First-principles data

When gaseous Si(nPr)Cl3⁻ (doublet, anion of: trichloro(propyl)silane) is calculated with ωB97X-D3(BJ), the max. bond angle Cl-Si-Cl is 157 degrees.